A Mg–Zn defect pair (MgAl–ZnAl) in wurtzite AlN (charge -1, spin 1/2, about Cs symmetry, nucleus: N with 4 Al at 1.88 to 1.90 Å, 2.95 Å from the atom with the most spin, mean of 2 alike) was studied in r2SCAN on HSE06 geometries (remark: in a test radical the isotropic part was over 25% off the all-electron value), where its isotropic hyperfine parameter A_iso of ¹⁴N equals 2.20 MHz and its dipolar hyperfine coupling T of ¹⁴N (A∥ = A_iso + 2T) equals 1.60 MHz.